Computed values

Task: estimate the r²SCAN+rVV10 result for Cs2PdBr4F2 (I4/mmm).
Answer: mean atomic volume 30.0 Å3/atom